First-principles data

Within DFT-LDA, Na5CuSb2 [R-3m] is found to have a hole effective mass (harmonic mean over directions) of 0.404 m0. Within rVV10, Te2As2S [R-3m] (remark: doubtful) is found to have a hole effective mass (harmonic mean over directions) of 0.275 m0. Rb2AcBiS4 [P2/m] was studied in GGA-PBEsol, where its hole effective mass (harmonic mean over directions) equals 0.733 m0, its shear modulus (VRH average) equals 21.65 GPa, its Young's modulus E in the Hill approximation equals 54.88 GPa, its VRH Poisson's ratio equals 0.267 and its longitudinal sound speed in the polycrystalline material equals 3.657 km s⁻¹. CsGeSeS2 [P1] was studied in GGA-PBEsol (remark: doubtful), where its hole effective mass (harmonic mean over directions) equals 1.121 m0.